formula & symmetry & system & method & remark & result \\
\hline
tetragonal TiW$_{2}$Mn & P4/nmm & - & r2SCAN & - & enthalpy of formation -0.02 eV atom⁻¹ \\
hcp Al & P63/mmc & - & HSE03 & - & DOS within ~0.4 eV of E$_{F}$ 0.396 states/eV per atom \\
ScIn2CrO6 & R3 & Ga substituting for In (site 2 of 2), 1 in 8 & r2SCAN+rVV10 & - & total spin moment m$_{s}$ of the cell 12 μB; max. atomic spin moment m$_{s}$ 2.585 μB \\
Fe7Co & Fm-3m & - & RPA@PBEsol & doubtful: it includes the strain energy of another functional's geometry & mixing energy relative to Fe and Co in the Fm$\bar{3}$m structure 34.41 meV atom⁻¹ \\
hexagonal Mg$_{3}$YZn$_{3}$ & P6$_{3}$/m & (0001) face, t$_{film}$ = 9.1 Å & LDA & - & work function 3.83 eV \\
tetragonal Cu$_{2}$Sn & P4/nmm & As$_{Sn}$, 1-in-8 replacement & HISS & - & DOS within ~0.4 eV of E$_{F}$ 0.246 states/eV per atom \\
T′-lanthanum cuprate & I4/mmm & C$_{O}$ (6-fold site), 1-in-20 replacement & SG4 & - & DOS within ~0.4 eV of E$_{F}$ 0.229 states/eV per atom \\
perovskite sodium iron trifluoride & - & (100) face, t$_{film}$ = 8.5 Å & HSE06 & - & mean nearest-neighbour (NN) spacing 2.033 Å; film thickness (nucleus to nucleus) 7.503 Å; minimum distance between any two atoms 1.898 Å \\
TaRu6Ga5 & Cmmm & - & PBEsol & - & mean atomic volume 13.7 Å^3/atom \\
trigonal NiBiTe & P3m1 & - & SG4 & - & calculated energy band gap 0.00 eV \\
monoclinic germanium carbide (GeC) & P2/m & sheet, 3-layer stack & HISS & - & calculated energy band gap 0.72 eV \\
tetragonal Cs$_{2}$CuMnCl$_{6}$ & I4/mmm & (100) face, t$_{film}$ = 14.4 Å & r2SCAN+rVV10 & - & total magnetic moment per atom 0.40 μ_B/atom \\
CsCdZn3As3 & Pmm2 & neutral Cd interstitial, 32-atom cell, from the pure elements & PBEsol & doubtful & ΔE$_{f}$ 1.93 eV \\
tetragonal SrAuBi$_{2}$ & P4/nmm & - & r2SCAN & - & DOS within ~0.2 eV of E$_{F}$ 0.518 states/eV per atom \\
NbNiAs & Pnma & (001) surface, 10.8 Å film & HSE06 & doubtful: it includes the strain energy of another functional's geometry & γ$_{surf}$ 1.98 J m-2 \\
triclinic Ag$_{3}$Al$_{5}$ & P1 & - & r2SCAN & - & DOS within ~0.4 eV of E$_{F}$ 0.266 states/eV per atom \\